Calculated properties

SOGGA11 gives Ni$_3$Mn$_2$ [R$\bar{3}$m, no. 166] (-2.4% biaxial strain in the (10-10) plane) a spin polarisation near the Fermi level of -21.73 %.
DFT-PBEsol gives NiCoV$_2$Si$_2$ [P$\bar{4}$m2, no. 115] (-1% biaxial strain in the (001) plane) (remark: doubtful) a spin polarisation near the Fermi level of 17.75 %.
DFT-PBEsol predicts that RhBaSeO$_6$ [P312, no. 149] has a spin polarisation near the Fermi level of -74.77 % and a largest spin moment on one atom of 0.533 μB.
DFT-PBEsol predicts that CoMnB$_2$ [Pmc2$_1$, no. 26] has a spin polarisation near the Fermi level of -40.26 % and a largest spin moment on one atom of 1.558 μB.
r²SCAN+D3(BJ) gives NiNO$_2$F$_6$ [Cmmm, no. 65] a spin polarisation near the Fermi level of -96.36 % and a largest spin moment on one atom of 0.280 μB.
DFT-PBEsol gives Cu$_4$SmLaMg$_2$ [P$\bar{6}$m2, no. 187] (-0.5% uniaxial strain along [0001]) a spin polarisation near the Fermi level of 65.15 %, a largest spin moment on one atom of 5.505 μB, an energy relative to the unstrained cell of 0.049 meV/atom and a uniaxial stress, positive in tension of -0.153 GPa.
LDA (VWN) predicts that L12 Sn$_3$U (remark: not the ground state; doubtful) has a spin polarisation near the Fermi level of 44.74 % and a largest spin moment on one atom of 1.036 μB.
hybrid DFT (HSE06) predicts that AlCu$_4$Ni$_2$ [R3m, no. 160] (-2.4% biaxial strain in the (0001) plane, other dimensions held) (remark: doubtful) has a spin polarisation near the Fermi level of -10.98 % and a largest spin moment on one atom of 1.052 μB.
DFT-PBEsol predicts that Cu$_2$Ag$_2$O$_3$ [I4$_1$/amd, no. 141] (at 6 GPa) has a spin polarisation near the Fermi level of 5.89 %.
rMS-RPBEl predicts that MnAu$_3$NaTe$_4$ [P$\bar{4}$3m, no. 215] (on the lattice of NaAu3TiTe4) has a spin polarisation near the Fermi level of 24.11 % and a largest spin moment on one atom of 3.813 μB.
mBEEF predicts that Mo$_2$VTiO$_6$ [R3, no. 146] (+2% uniaxial strain along [0001]) (remark: doubtful) has a spin polarisation near the Fermi level of -20.44 %.
DFT-PBEsol gives Ni₂UP₂ [I4/mmm] (uniaxial ε_[110] = +2.25%, ε⊥ = 0) a spin polarisation near the Fermi level of 43.75 %, a largest spin moment on one atom of 1.465 μB, an energy relative to the unstrained cell of 5.963 meV/atom and a uniaxial stress, positive in tension of 6.075 GPa.